Simulation summary

LDA run on In2GaAlSbAs3 [Cm], -4.5% uniaxial strain along [100], other dimensions held finished: total energy per atom referenced to zero strain = 20.14 meV per atom, stress along the uniaxial loading direction (positive for tension) = -5.531 GPa